{"compound": "RuPdGeSi", "space_group": "Pmn21", "system": "Zn substituting for Si, 1 in 8", "method": "r2SCAN", "lattice constant a [Å]": 3.161, "unit-cell parameter b [Å]": 5.718, "lattice parameter c [Å]": 6.501, "mean distance between the dopant and its 8 nearest neighbours [Å]": 2.614, "volumetric strain based on volume per atom [%]": 0.470}
{"compound": "Ge1 In1 Te3", "space_group": "P-31m, #162", "method": "r2SCAN", "remark": "doubtful", "hole effective mass (harmonic mean over directions) [m0]": 0.295}
{"compound": "indium gallium aluminum nitride InGaAl2N4", "space_group": "I-42m, #121", "system": "neutral vacant Al site, simulation box of 32 atoms", "method": "PBEsol", "net spin magnetic moment per cell [Bohr magnetons]": 1, "maximum spin magnetic moment on a single atom [Bohr magnetons]": 0.188}
{"compound": "Co2Cu5 intermetallic", "space_group": "I4/mmm, #139", "method": "r2SCAN", "electronic DOS in a window of about ±0.2 eV centered on the Fermi energy [states/eV per atom]": 0.433, "spin polarisation of the electronic states near the Fermi level [%]": -38.54, "maximum spin magnetic moment on a single atom [Bohr magnetons]": 1.897}